Computed values

With r²SCAN, we obtain for Al2H5F in C2 a density of 1.824 g/cm³, a mean distance to the nearest neighbour of 1.713 Å, a lattice constant a of 7.989 Å, a lattice constant b of 4.477 Å, a lattice constant c of 4.687 Å and a β of the conventional cell of 122.1 °. Calculations on trigonal Ga₂ScSrZn₂ in P3̄m1, no. 164 with PBEsol yield an elastic constant C33 of 89.62 GPa, an elastic constant C44 of 35.39 GPa, a Poisson's ratio (Hill average) of 0.204, a longitudinal speed of sound in a polycrystal of 4.729 km/s, a transverse speed of sound in a polycrystal of 2.885 km/s and an elastic Debye temperature of 347.7 K. Calculations on tetragonal Al₃Ba₂GaTe₈ in P4̄2m, no. 111 with N12 yield a mean electron effective mass of 0.31 m_e. Calculations on tetragonal GaNbO₆Sr₂ in I4/m, no. 87 with PBEsol yield a lowest optical phonon at the zone centre (negative if imaginary) of 15.81 cm⁻¹, a mean electronic relative permittivity of 4.818, a long-wavelength refractive index (mean over directions) of 2.195 and a birefringence (extraordinary less ordinary index) of 0.013. Calculations on VMnIrNi in Pmmm (-2% uniaxial strain along [100]) with MACE-MPA-0 (machine-learned potential) (remark: without LO-TO splitting) yield a highest zone-center phonon frequency of 258 cm-1. Calculations on tetragonal SiTiV in P4/nmm, no. 129 (+2% axial strain in the [100] direction) with HSE06 (remark: without LO-TO splitting) yield a highest zone-center phonon frequency of 420 cm-1. Calculations on orthorhombic copper germanium sulphide (Cu₂GeS₃) in Imm2, no. 44 with PBEsol (remark: without LO-TO splitting) yield a highest zone-center phonon frequency of 386 cm-1. With PET-OMat-S+D3(BJ) (machine-learned potential), we obtain for cubic LiPtSiY in F4̄3m, no. 216 a formation energy of -0.88 eV/atom. Calculations on KLaSSe in R3m with r²SCAN (remark: without LO-TO splitting) yield a highest zone-center phonon frequency of 220 cm-1. Calculations on cubic AuInNi in F4̄3m, no. 216 with PBEsol yield a formation energy of 0.13 eV/atom. With r²SCAN+D3(BJ), we obtain for tetragonal Cs₃RbTe₂ in P4̄m2, no. 115 (biaxially strained by +0.75% in the (001) plane) (remark: without LO-TO splitting) a highest zone-center phonon frequency of 82 cm-1. Calculations on LuNiSiN in P4/nmm with PBEsol yield a phonon-limited resistivity at 300 K of 23.0 μΩ cm. With PBEsol+D3(BJ), we obtain for tetragonal Al₅P₄Sb in I4̄m2, no. 119 a formation energy of -0.37 eV/atom. With r²SCAN+D4, we obtain for monoclinic C₃In₂N₆ in C2/m, no. 12 (+3% axial strain in the [100] direction) a volume of 11.6 Å³/atom. Calculations on orthorhombic B₂HfTi in Amm2, no. 38 with HSE06 yield a bulk modulus of 213 GPa. With LDA, we obtain for monoclinic Te₄TiZr in C2/m, no. 12 (at p = 3 GPa) (remark: without LO-TO splitting) a highest zone-center phonon frequency of 270 cm-1.